First-principles data

Formula  Case  Functional  Remark  log10 of the ratio of the uptake rate on Ru(0001) to that on HfO2 at 150 °C  log10 of the ratio of the uptake rate on Ru(0001) to that on HfO2 at 250 °C  log10 of the ratio of the uptake rate on Ru(0001) to that on HfO2 at 350 °C
bare Ru(0001) as against amorphous HfO2 with 6.7 × 10¹⁴ OH/cm²  initial uptake of tetrakis(dimethylamido)hafnium after the inhibitor 3-hexyne (100 Pa; a layer with a one-molecule gap in each cell wherever it stays), 10 Pa precursor partial pressure  transition-state theory on rev-vdW-DF2//r2SCAN+rVV10 (no better than guessing on published processes)  this method missed its lab check on sticking probabilities; first steps on ideal surfaces, not a film's selectivity; one patch of a glass that a learned potential made; this approach missed its lab check on selectivity; uptake on Ru(0001) is rough  -14.9  -14.1  -13.3